Computed values

At the HSE06 level, Sr2Te3Se (space group P1) (remark: doubtful: it includes the strain energy of another functional's geometry) shows an energy of mixing from SrSe2 and SrTe2 in the C2/c structure of 33.78 meV/atom. At the MACE-MPA-0 (machine-learned potential) level, SrTeSe (space group Cc, monoclinic) (remark: doubtful) shows an energy of mixing from SrSe2 and SrTe2 in the C2/c structure of 24.49 meV/atom. According to HSE06, Sr₄Te₃Se₅ (space group P1, triclinic) (remark: doubtful: it includes the strain energy of another functional's geometry) has an energy of mixing from SrSe2 and SrTe2 in the C2/c structure of 17.81 meV/atom.